DFT results

## Tl₂Ac₂Ti₃O₁₀ [I4/mmm]
r2SCAN+rVV10 shifted to the HSE06 gap results
ordinary refractive index at 589 nm: 2.36
RI at 589 nm (along c): 2.38

## C₁₄H₂₆CoO₆ [P1̄]
r2SCAN+rVV10 results
magnetic moment at the Co site: 2.56 μ_B

## Ba3Ca2Ge2N6 [C2/c]
r²SCAN results
stiffness matrix element C44: 30.5 GPa
stiffness matrix element C55: 26.1 GPa
stiffness matrix element C66: 36.6 GPa
stiffness matrix element C15: 3.3 GPa
stiffness matrix element C25: -8.8 GPa
stiffness matrix element C35: 3.6 GPa

## Li₄MnWO₆ [C2]
r2SCAN+U results
hull distance: 37 meV/atom
volumetric mass density: 5.33 g cm⁻³

## ScPd₃Ga [Cmcm]
r²SCAN results
plasma frequency: 4.83 eV
rms Fermi velocity ⟨v_F²⟩^(1/2): 5.72 ×10⁵ m/s
electrical resistivity times electron MFP: 12.8 ×10⁻¹⁶ Ω m²
minimum plasma frequency: 3.68 eV
maximum plasma energy ħω_p: 5.49 eV
resistivity × MFP along the best axis: 10.4 ×10⁻¹⁶ Ω m²

## Y₂Ir₅InGa₂ [P4/mbm]
r²SCAN results
distance between the nearest iridium and gallium atoms: 2.49 Å
distance between the nearest yttrium and gallium atoms: 2.77 Å
distance between the nearest iridium and indium atoms: 2.81 Å

## MnNbO₄ [C2/m]
r2SCAN+U results
distance between the nearest niobium and oxygen atoms: 1.76 Å
distance between the nearest manganese and oxygen atoms: 1.89 Å

## V₂Ir₃Ga [P4/mmm]
r²SCAN results
number of electrons in occupied 3d states per V atom: 3.8
mean energy of the filled vanadium 3d states measured from the Fermi level: -2.46 eV
number of electrons in occupied 5d states per Ir atom: 8.0
mean energy of the filled iridium 5d states measured from the Fermi level: -3.56 eV
number of electrons in occupied 4s states per Ga atom: 1.0
mean energy of the filled gallium 4s states measured from the Fermi level: -8.29 eV